Calculations on the In_Zn defect in tetragonal zinc chromite (I41/amd) (1 in 4) with PBEsol yield an a-axis length of 5.958 angstrom, a cell length c of 8.239 angstrom, an average of the 4 shortest interatomic distances from the doping site of 2.078 angstrom and a change in cell volume per atom of 3.203 %.

As measured, HfPd2 (I4/mmm) has a = 3.4 Å (MoSi2 type). Calculations on C11b HfPd2 with r2SCAN yield an a-axis length of 3.398 angstrom and a cell length c of 8.719 angstrom.

Calculations on hexagonal Mg14AlBi (P-6m2) with PBE yield an a-axis length of 6.433 angstrom and a cell length c of 10.22 angstrom.

With PBE+D3(BJ), we obtain for hexagonal TaMoS4 (P-6m2) an a-axis length of 3.226 angstrom and a cell length c of 11.99 angstrom.

Calculations on Al substituting for Si in SiH (P-3m1) (1 in 18) with r2SCAN+D3(BJ) yield an a-axis length of 3.860 angstrom, a cell length c of 5.007 angstrom, an average distance from the dopant site to its nearest neighbor of 1.586 angstrom and a change in cell volume per atom of 1.376 %.

Calculations on rhombohedral Pd4Al3Si (R3) with PBE yield an a-axis length of 6.950 angstrom and a cell length c of 8.361 angstrom.

With PBE, we obtain for TaWMo (P3m1) an a-axis length of 4.534 angstrom, a cell length c of 2.796 angstrom, a volumetric mass density of 15.37 g/cm³, a mean nearest-neighbour distance of 2.768 angstrom and a smallest interatomic separation of 2.762 angstrom.

When HfTiO4 (Pbcn) is measured, the density is 7.21 g/cm³. With PBEsol, we obtain for orthorhombic hafnium titanate (P21212) an a-axis length of 4.693 angstrom, a unit cell dimension b of 5.062 angstrom, a cell length c of 5.608 angstrom, a volumetric mass density of 7.238 g/cm³, a mean nearest-neighbour distance of 1.951 angstrom and a smallest interatomic separation of 1.894 angstrom.